Q: What does PBE+D3(BJ) give for the (11-20) surface plane of ordered AlP0.2As0.6Sb0.2 [R3m] (t_film = 4.0 Å)?
A: The ionization potential is 5.61 eV.